{"compound": "an O vacancy with added 2 H near the interface of amorphous SiO2 on amorphous InGaZnO4 (model 2)", "system": "5.7 Å into the amorphous SiO2 from interface 2", "method": "HISS", "remark": "one site in one model; a metastable level in HSE06; the passivant doesn't stay bonded at the defect; includes a wider rearrangement of the stack; an unsure charge correction; the same calculation in HSE06 missed its lab check", "(+4/+2) charge transition level above the VBM of amorphous InGaZnO4 [eV]": 3.43}
{"compound": "oxygen vacancy near the a-Al2O3/a-InGaZnO4 interface", "system": "at a depth of 2.4 Å in amorphous InGaZnO4 from interface 1, with 2 Ga and 1 Zn nearest neighbors", "method": "HSE06", "remark": "one site in one model; one charge is only metastable; the glass itself may hold the carrier; a nearby site is lower; a lower state of another sort isn't counted; not converged with the cell's size; a lower structure may be missing; this method missed its lab check", "(+2/+1) charge transition level above the VBM of amorphous InGaZnO4 [eV]": 2.96, "E_CBM(a-InGaZnO4) − ε(+2/+1) [eV]": -0.34, "(+2/+1) charge transition level above the VBM of amorphous Al2O3 [eV]": 2.55, "E_CBM(a-Al2O3) − ε(+2/+1) [eV]": 2.89, "(+2/0) charge transition level above the VBM of amorphous InGaZnO4 [eV]": 2.66, "E_CBM(a-InGaZnO4) − ε(+2/0) [eV]": -0.03}
{"compound": "O interstitial near the amorphous HfO2/amorphous InGaZnO4 interface", "system": "at a depth of 3.9 Å in amorphous HfO2 from interface 1, bonded to 3 Hf + 1 O for q = +2 and to 3 Hf for q = -2", "method": "TASK", "remark": "one site in one model; a metastable level in HSE06; the glass itself may hold the carrier; includes a wider rearrangement of the stack; the defect moves or rebonds away from this site; not converged with the cell's size; its depth differs with its charge; the same calculation in HSE06 missed its lab check", "(0/-2) charge transition level above the VBM of amorphous InGaZnO4 [eV]": 1.51}